Simulation summary

A surface Ir atom (bonded to H and 9 Ir, and to P of the adsorbate; 0.2 Å above the adsorbate-free surface's top heavy atom) beside reacted PH3 (split into PH2 (on Ir) and H (on Ir)) on bare (111)-oriented iridium surface (areal coverage of 0.98 per square nanometer) was studied in r²SCAN on r²SCAN+rVV10 geometries (remark: other products may be lower), where its Bader charge of Ir (ground state) equals -0.10 e and its Bader charge of Ir (with the core hole, counting its charge) equals -0.24 e.